First-principles data

[r2SCAN+rVV10] hydroxylated α-cristobalite SiO₂(101) (single silanols, 4.9 OH/nm²), band of the O-H stretch of OH bonded to Si (one mode per cell) at the reacting site before the step O-SiMe3* + BCl3 → O-BCl2* + SiMe3Cl (earlier: SiMe3(NMe2) binds at O-H and loses NMe2 as HNMe2), computational cell 1.6 nm² in area: mean length of the stretching bonds = 0.963 Å, Cartesian force constant between the bond's two atoms (along the bond) = 48.9 eV/Å²